Simulation summary

Calculations on an N dangling bond (backed by two Si) near the interface of Si2N2O on Si(001) (0.9 Å into the amorphous Si2N2O from interface 1, total charge 0, reaction: N-H → bare N + H in a nearby bond) with HISS (remark: one path at one site in one model; the bonds that change differ from those named; not checked against measurements) yield an energy of the initial state relative to the neutral passivated site alone of 0.33 eV and an energy of the transition state relative to the neutral passivated site alone of 3.18 eV.